DFT results

Compound, Space group, System, Theory, Result
zirconium disilicide, Cmcm, "vacancy-mediated nickel diffusion, substitutional on the Zr site, bound to V_Zr, lattice parameters c < a < b", r²SCAN, Bader charge of Ni in the lowest-energy configuration -1.24 e; μ(Ni) in the lowest-energy state 0 μB; relaxation volume Ω_rel of the lowest-energy state -8.1 Å3; minimum Ni-Si distance in the ground state 2.19 Å
vanadium nitride, P-6m2, interstitial nickel (Ni_i) diffusion, r²SCAN, q_Bader(Ni) at the transition state 0.57 e; Ni magnetic moment at the saddle point 0 μB; transition-state relaxation volume 15.4 Å3; nearest nickel-vanadium distance at the transition state 1.95 Å; nearest nickel-nitrogen distance at the transition state 2.11 Å